Computed values

HSE06 predicts that CuCdAlS3 (Cm) has a theoretical direct band gap of 1.94 eV, a crystallographic density D_x of 3.99 g/cm^3 and a decomposition energy (negative if stable) of 30 meV/atom.